Compound & Symmetry & Case & Method & Remark & Result \\
\hline
NiCu3 & Pmmm & -3.6% biaxial strain in the (001) plane, other dimensions held & MACE-MPA-0 (machine-learned potential) & - & strain energy Es 35.75 meV/atom; average of the two in-plane principal stresses (tension taken as positive) -15.18 GPa \\
Ti3NbB4 & Pm & -2.4% biaxial strain in the (010) plane & MACE-MPA-0 (machine-learned potential) & - & strain energy Es 18.93 meV/atom; average of the two in-plane principal stresses (tension taken as positive) -12.13 GPa \\
HfPtS2Se2 & - & isolated sheet, +0.8% biaxial strain in its plane & SevenNet-0 (machine-learned potential) & - & strain energy Es 0.744 meV/atom; avg. in-plane σ2D (tension > 0) 0.384 N/m \\
SrTiO3 & R3m & +0.75% biaxial strain in the (11-20) plane & rev-vdW-DF2 & - & strain energy Es 1.297 meV/atom; average of the two in-plane principal stresses (tension taken as positive) 2.239 GPa \\
Li2Sn2O5 & Ccc2 & +1% uniaxial strain along [010] & MACE-MPA-0 (machine-learned potential) & - & strain energy Es 0.303 meV/atom; longitudinal stress in uniaxial tension (+) or compression (−) 0.629 GPa \\
CaMgRb2F6 & Fm-3m & -0.5% uniaxial strain along [001] & PBE & - & strain energy Es 0.114 meV/atom; longitudinal stress in uniaxial tension (+) or compression (−) -0.487 GPa \\
Ge2STe & Pm & +1.6% biaxial strain in the (001) plane, other dimensions held & LDA & - & strain energy Es 4.526 meV/atom; average of the two in-plane principal stresses (tension taken as positive) 1.879 GPa \\
Sn3GeO8 & P2 & -1% uniaxial strain along [010] & PBE & - & strain energy Es 0.540 meV/atom; longitudinal stress in uniaxial tension (+) or compression (−) -1.541 GPa \\
Pt2Si & I4/mmm & +1.5% uniaxial strain along [001] & CHGNet 0.3.0 (machine-learned potential) & doubtful & strain energy Es 0.603 meV/atom; longitudinal stress in uniaxial tension (+) or compression (−) 0.897 GPa \\
Al2Cu & P-3m1 & +3% biaxial strain in the (11-20) plane & PET-OMat-S (machine-learned potential) & - & strain energy Es 13.64 meV/atom; average of the two in-plane principal stresses (tension taken as positive) 4.929 GPa \\
BaNb3O6 & R3m & +1% uniaxial strain along [0001] & PET-OMat-S (machine-learned potential) & - & strain energy Es 1.027 meV/atom; longitudinal stress in uniaxial tension (+) or compression (−) 2.439 GPa \\
HfSnO4 & Cmmm & -0.8% biaxial strain in the (100) plane & AM05 & - & strain energy Es 2.616 meV/atom; average of the two in-plane principal stresses (tension taken as positive) -4.297 GPa \\
Cd4Hg2SSe5 & P3m1 & -0.5% uniaxial strain along [0001] & Stillinger-Weber (force field) & - & strain energy Es 0.162 meV/atom; longitudinal stress in uniaxial tension (+) or compression (−) -0.392 GPa \\
TiCo2PtSi4 & Pm & -2% uniaxial strain along [100] & PET-OMat-S (machine-learned potential) & - & strain energy Es 1.823 meV/atom; longitudinal stress in uniaxial tension (+) or compression (−) -2.055 GPa \\
SnGeSi & Imm2 & +2% uniaxial strain along [100] & LAK & - & strain energy Es 3.621 meV/atom; longitudinal stress in uniaxial tension (+) or compression (−) 2.140 GPa \\
Mo2Se3Te & P3m1 & -1.5% uniaxial strain along [11-20] & LDA & - & strain energy Es 2.584 meV/atom; longitudinal stress in uniaxial tension (+) or compression (−) -2.700 GPa \\
GaAlN2 & P3m1 & +2% biaxial strain in the (0001) plane & PET-MAD-S 1.6 (machine-learned potential) & - & strain energy Es 11.33 meV/atom; average of the two in-plane principal stresses (tension taken as positive) 8.077 GPa \\
beta′-molybdenum trioxide & - & -0.5% biaxial strain in the (001) plane & PBEsol & - & strain energy Es 0.164 meV/atom; average of the two in-plane principal stresses (tension taken as positive) -0.586 GPa \\
Ni & Fm-3m & +1.6% biaxial strain in the (111) plane & EAM (force field) & - & strain energy Es 6.278 meV/atom; average of the two in-plane principal stresses (tension taken as positive) 5.495 GPa \\
NbSSe & P-6m2 & +3% uniaxial strain along [0001], other dimensions held & LDA & - & strain energy Es 3.406 meV/atom; longitudinal stress in uniaxial tension (+) or compression (−) 1.605 GPa \\
carbon (C) & - & isolated sheet, -1.5% uniaxial strain along a shortest lattice vector & LDA & - & strain energy Es 6.626 meV/atom; uniaxial membrane stress (negative in compression) -5.454 N/m \\
Pt3NiSi4 & Pm & +1% biaxial strain in the (001) plane & PET-OMAD-S (machine-learned potential) & - & strain energy Es 2.353 meV/atom; average of the two in-plane principal stresses (tension taken as positive) 2.594 GPa \\
Ga3P2As & P3m1 & +3.6% shear strain between [1-100] and [0001] & PET-OMat-S (machine-learned potential) & - & strain energy Es 3.610 meV/atom; shear stress 1.484 GPa \\
MgZnO2 & R-3m & +0.5% uniaxial strain along [11-20] & PBEsol & - & strain energy Es 0.149 meV/atom; longitudinal stress in uniaxial tension (+) or compression (−) 1.212 GPa \\